{"formula": "AgZnIn2", "sg": "R-3m", "case": "+1.2% biaxial strain in the (0001) plane", "xc": "hybrid DFT (HSE06)", "remark": "doubtful: the k-mesh, or the interpolation on it, may be too coarse", "density of states within about 0.2 eV of the Fermi energy [states/eV per atom]": 0.274, "mean magnitude of the group velocity on the Fermi surface [10⁵ m/s]": 10.47}
{"formula": "TaNi4Al5", "sg": "P4/mmm", "case": "+1.5% biaxial strain in the (001) plane, other dimensions held", "xc": "DFT (r2SCAN)", "density of states within about 0.2 eV of the Fermi energy [states/eV per atom]": 0.393, "strain energy [meV/atom]": 6.322, "⟨σ_∥⟩ (tension positive) [GPa]": 5.481}
{"formula": "CaIrGaSn", "sg": "Cmc21", "case": "at 0.5 GPa", "xc": "hybrid DFT (HSE06)", "density of states within about 0.2 eV of the Fermi energy [states/eV per atom]": 0.368}
{"formula": "Os3Pd4", "sg": "C2/m", "xc": "hybrid DFT (HSE06)", "density of states within about 0.2 eV of the Fermi energy [states/eV per atom]": 0.706}